CaPdBi intermetallic, (100)-oriented film, thickness ≈ 11 Å, indices referred to the ordered cell, In substituted for the outermost Bi by HSE => density of electronic states g(E) within roughly 0.2 eV on either side of the Fermi level 0.350 states/eV per atom
Co2AlSi (P4/mmm) by r²SCAN => density of electronic states g(E) within roughly 0.2 eV on either side of the Fermi level 0.409 states/eV per atom, mean Fermi speed 4.073 10⁵ m/s, arithmetic mean of the Voigt and Reuss shear moduli 117.3 GPa, VRH Young's modulus 298.1 GPa, elastic stiffness constant C11 404.6 GPa, elastic stiffness constant C12 100.7 GPa